First-principles data

| Compound | Case | Theory | Remark | ⁶⁷Zn quadrupolar coupling constant C_Q [MHz] | Quadrupolar asymmetry parameter η_Q |
|---|---|---|---|---|---|
| amorphous InGaZnO4 cooled from the melt at 3 K/ps | Zn atom (bonded to 4 O; 3.58 Å from the defect) at interstitial H (charge -1; as H on metal; nearest metals Zn at 1.8 Å, In at 2.0 Å, Zn at 2.1 Å, Ga at 3.1 Å and Ga at 3.4 Å) | r2SCAN | such values missed their lab check; a learned potential made the glass; usually not the lowest form at this charge; includes a lasting rearrangement of the glass | -22.2 | 0.17 |